Simulation summary

| formula | case | method | remark | result |
|---|---|---|---|---|
| an extra Rh atom in amorphous Y2Si2O7 | charge +1, Fermi level at mid-gap, mean over cells' lowest sites | PBEsol on r²SCAN geometries | not checked against measurements; a learned potential made the glass | solution energy referenced to bulk Rh 2.57 eV; solution energy (atomic Rh reference) -4.11 eV |
| the aqueous cleavage of the Si-C bond of Si(OH)3-CH2Si(OH)3 (a cluster model of SiC or SiCO) by F⁻ | 3 further explicit waters, etchant at 1 mol/L, associative path | LC-ωPBE-D3(BJ)/SMD//B3LYP-D4 | this method missed its lab check; the change with temperature is unreliable | common logarithm of the transition-state theory (TST) rate per bond per second in 1 molar etchant at 80 °C -10.7 |
| GaMe3 adsorbed on bare monoclinic WO3(001) | coverage 0.92 per nm², intact | ωB97M-V//r²SCAN+rVV10 | not checked against measurements; at best metastable, as a reacted form is lower in r2SCAN+rVV10 | binding energy to the surface (negative if bound) -0.80 eV |
| elementary step Zn(C2H5)2* → Zn(C2H5)* + C2H5* on Ru(0001) at an O precoverage of 9.8 nm⁻² | 1.02 nm² cell | rev-vdW-DF2 | - | TS Zn···C distance (bond cleavage) 2.10 Å; ν‡ (magnitude of the imaginary frequency, fixed slab) 250 cm-1; net Bader charge on the adsorbate in the activated complex 0.42 e; ZPE correction to Ea,fwd -0.02 eV |